First-principles data

La2AgAs in Cmcm by r²SCAN+rVV10 -> electronic density of states at the Fermi level N(E_F) 0.52 per eV per atom